DFT results

Calculations on the removal of one surface atom as SiF(g) on Si0.5Ge0.5(100), with OH on each dimer's Si and H on its Ge, on alternate sides of the row, after replacing 2.4 OH per nm² by F (1.23 nm² cell) with HSE06//r2SCAN+rVV10 (remark: not checked against measurements; an upper bound; one random arrangement of the alloy) yield a removal energy (at the easiest site found, with any ligands taken from the surface) of 5.53 eV.
Calculations on the removal of one surface atom as InF3(g) on rearranged model of amorphous InGaZnO₄ with OH termination in which fluorine replaces 3.4 OH groups per square nanometer (1.16 nm² cell) with rev-vdW-DF2//r2SCAN+rVV10 (remark: not checked against measurements; an upper bound; one patch of a glass that a learned potential made) yield a removal energy (at the easiest site found, with any ligands taken from the surface) of 5.34 eV.
With rev-vdW-DF2//r2SCAN+rVV10, we obtain for the removal of one surface atom as SiCl4(g) on β-Si₃N₄(101̄0) (bare starting surface) after loss of 2.3 N/nm² and uptake of 3 Cl per N lost (1.32 nm² cell) (remark: not checked against measurements; a rebuilt layer, which a real surface needn't reach; an upper bound) a removal energy (at the easiest site found, with any ligands taken from the surface) of 7.27 eV.
Calculations on the removal of one surface atom as H2O(g) on hydroxylated rutile SnO2(110), with 4.7 terminal OH and 4.7 bridging OH per nm², after adsorbing 3.1 HCl per nm² (1.29 nm² cell) with r2SCAN+rVV10 (remark: not checked against measurements; an upper bound; sensitive to the slab's thickness) yield a removal energy (at the easiest site found, with any ligands taken from the surface) of 0.85 eV.
Calculations on the removal of one surface atom as MgCl2(g) on hydroxylated MgO(111), with 13.1 bridging OH per nm², after replacing 6.6 OH per nm² by Cl (0.92 nm² cell) with r2SCAN+rVV10 (remark: not checked against measurements; an upper bound) yield a removal energy (at the easiest site found, with any ligands taken from the surface) of 3.66 eV.
With HSE06//r2SCAN+rVV10, we obtain for the removal of one surface atom as MoO3(g) on single layer of MoS₂ in which 2.9 S per nm² have been exchanged for O (1.40 nm² cell) (remark: not checked against measurements; an upper bound) a removal energy (at the easiest site found, with any ligands taken from the surface) of 11.85 eV.
Calculations on the removal of one surface atom as CH4(g) on 4H-SiC(0001), with one H on each top Si atom, after adsorbing 6.1 H per nm² (0.98 nm² cell) with RPBE//r2SCAN+rVV10 (remark: not checked against measurements; a rebuilt layer, which a real surface needn't reach; an upper bound; on the hexagonally stacked one of this polytype's two terraces) yield a removal energy (at the easiest site found, with any ligands taken from the surface) of 2.33 eV.
With RPBE//r2SCAN+rVV10, we obtain for the removal of one surface atom as HfF4(g) on monoclinic HfO₂ (1̄11), hydroxylated to 2.3 terminal and 2.3 bridging OH per nm², with 3.1 HF adsorbed per nm² (1.31 nm² cell) (remark: not checked against measurements; an upper bound) a removal energy (at the easiest site found, with any ligands taken from the surface) of 4.31 eV.
With RPBE//r2SCAN+rVV10, we obtain for the removal of one surface atom as H2O(g) on fluorine-terminated wurtzite ZnO(0001) with 5.6 F/nm² in bridging sites, after HF adsorption at 7.4 molecules/nm² (1.08 nm² cell) (remark: not checked against measurements; a rebuilt layer, which a real surface needn't reach; an upper bound; the polar slab has an unscreened field) a removal energy (at the easiest site found, with any ligands taken from the surface) of 0.23 eV.
Calculations on the removal of one surface atom as SiCl2(g) on Si(100)(2×1)-H (one H atop each dimer atom) with 1.7 Cl per nm² substituted for H (1.18 nm² cell) with HSE06//r2SCAN+rVV10 (remark: not checked against measurements; an upper bound) yield a removal energy (at the easiest site found, with any ligands taken from the surface) of 5.42 eV.
With rev-vdW-DF2//r2SCAN+rVV10, we obtain for the removal of one surface atom as SiF4(g) on F-containing a-SiO₂ after O → 2 F exchange at 2.8 O/nm² (rearranged structure) (1.45 nm² cell) (remark: not checked against measurements; an upper bound; one patch of a glass that a learned potential made) a removal energy (at the easiest site found, with any ligands taken from the surface) of 3.43 eV.
Calculations on the removal of one surface atom as CuO(g) on initially bare Cu(100), after adsorbing 1.0 O per nm² (1.01 nm² cell) with r2SCAN+rVV10 (remark: not checked against measurements; an upper bound) yield a removal energy (at the easiest site found, with any ligands taken from the surface) of 6.52 eV.
Calculations on the removal of one surface atom as CF4(g) on F/diamond(100), coverage 11.9 F nm⁻², adsorbed on the clean 2×1 reconstruction with symmetric dimers (1.01 nm² cell) with rev-vdW-DF2//r2SCAN+rVV10 (remark: not checked against measurements; an upper bound; r2SCAN+rVV10's magnetism here may be an artefact) yield a removal energy (at the easiest site found, with any ligands taken from the surface) of 7.35 eV.
With HSE06//r2SCAN+rVV10, we obtain for the removal of one surface atom as H2O(g) on (010)-oriented β-Ga₂O₃ with a hydroxylated surface (5.8 bridging and 5.8 terminal OH per nm²), treated with HCl to an adsorbed density of 1.5 nm⁻² (1.37 nm² cell) (remark: not checked against measurements; an upper bound) a removal energy (at the easiest site found, with any ligands taken from the surface) of 0.70 eV.
Calculations on the removal of one surface atom as AlCl3(g) on initially bare α-Al₂O₃(0001) slab carrying 2.9 adsorbed HCl per nm² (1.37 nm² cell) with RPBE//r2SCAN+rVV10 (remark: not checked against measurements; an upper bound) yield a removal energy (at the easiest site found, with any ligands taken from the surface) of 6.22 eV.
With rev-vdW-DF2//r2SCAN+rVV10, we obtain for the removal of one surface atom as Al(g) on initially bare Al(110), after adsorbing 26.7 F per nm² (0.90 nm² cell) (remark: not checked against measurements; a rebuilt layer, which a real surface needn't reach; an upper bound) a removal energy (at the easiest site found, with any ligands taken from the surface) of 4.11 eV.
Calculations on the removal of one surface atom as InF3(g) on pristine InP(110) after adsorption of 2.0 HF/nm² (1.47 nm² cell) with r2SCAN+rVV10 (remark: not checked against measurements; a rebuilt layer, which a real surface needn't reach; an upper bound) yield a removal energy (at the easiest site found, with any ligands taken from the surface) of 4.51 eV.
With RPBE//r2SCAN+rVV10, we obtain for the removal of one surface atom as Ti(g) on rearranged form of bare C54-TiSi2(001), after adsorbing 11.5 H per nm² (1.57 nm² cell) (remark: not checked against measurements; a rebuilt layer, which a real surface needn't reach; an upper bound) a removal energy (at the easiest site found, with any ligands taken from the surface) of 6.58 eV.
Calculations on the removal of one surface atom as GeF4(g) on initially bare Ge(100), with buckled dimers (p(2×2)), after adsorbing 6.3 HF per nm² (1.28 nm² cell) with HSE06//r2SCAN+rVV10 (remark: not checked against measurements; a rebuilt layer, which a real surface needn't reach; an upper bound) yield a removal energy (at the easiest site found, with any ligands taken from the surface) of 2.45 eV.
Calculations on the removal of one surface atom as InF3(g) on fluorinated bixbyite In2O3(111), with 3.4 bridging F per nm², after adsorbing 0.6 HF per nm² (1.78 nm² cell) with RPBE//r2SCAN+rVV10 (remark: not checked against measurements; an upper bound) yield a removal energy (at the easiest site found, with any ligands taken from the surface) of 4.44 eV.
With r2SCAN+rVV10, we obtain for the removal of one surface atom as Ru(g) on clean Ru(0001) surface after uptake of 5.3 S atoms/nm² (0.76 nm² cell) (remark: not checked against measurements; an upper bound) a removal energy (at the easiest site found, with any ligands taken from the surface) of 8.62 eV.
With RPBE//r2SCAN+rVV10, we obtain for the removal of one surface atom as NH3(g) on initially clean AlN(101̄0) after adsorption of 4.3 H atoms per nm² (0.93 nm² cell) (remark: not checked against measurements; an upper bound) a removal energy (at the easiest site found, with any ligands taken from the surface) of 4.86 eV.
With RPBE//r2SCAN+rVV10, we obtain for the removal of one surface atom as WF5(g) on clean W(110) surface after uptake of 21.2 F atoms/nm² (0.85 nm² cell) (remark: not checked against measurements; a rebuilt layer, which a real surface needn't reach; an upper bound) a removal energy (at the easiest site found, with any ligands taken from the surface) of 0.91 eV.
With r2SCAN+rVV10, we obtain for the removal of one surface atom as TiF4(g) on TiN(111), with a full layer of O in the places of the next N, after adsorbing 9.7 F per nm² (0.93 nm² cell) (remark: not checked against measurements; a rebuilt layer, which a real surface needn't reach; an upper bound) a removal energy (at the easiest site found, with any ligands taken from the surface) of 2.52 eV.
With RPBE//r2SCAN+rVV10, we obtain for the removal of one surface atom as Pt(g) on clean Pt(111) surface after uptake of 15.0 O atoms/nm² (0.80 nm² cell) (remark: not checked against measurements; a rebuilt layer, which a real surface needn't reach; an upper bound; r2SCAN+rVV10's magnetism here may be an artefact) a removal energy (at the easiest site found, with any ligands taken from the surface) of 5.31 eV.
With rev-vdW-DF2//r2SCAN+rVV10, we obtain for the removal of one surface atom as H2O(g) on hydroxyl-terminated monoclinic ZrO₂(1̄11) with 4.5 bridging OH/nm², loaded with 3.0 HF/nm² (1.33 nm² cell) (remark: not checked against measurements; a rebuilt layer, which a real surface needn't reach; an upper bound) a removal energy (at the easiest site found, with any ligands taken from the surface) of 1.09 eV.
With rev-vdW-DF2//r2SCAN+rVV10, we obtain for the removal of one surface atom as AgI(g) on initially bare Ag(111), after adsorbing 4.6 I per nm² (0.86 nm² cell) (remark: not checked against measurements; an upper bound) a removal energy (at the easiest site found, with any ligands taken from the surface) of 3.33 eV.